At the PBEsol, harmonic level, tetragonal ThPd2Ge2 (space group I4/mmm, no. 139) (element: Ge) shows a root-mean-square displacement of Ge along one axis at 298 K by PBEsol of 0.092 Å.
At the PBEsol, harmonic level, tetragonal SrRh2Ge2 (space group I4/mmm, no. 139) (element: Ge) shows a root-mean-square displacement of Ge along one axis at 298 K by PBEsol of 0.076 Å.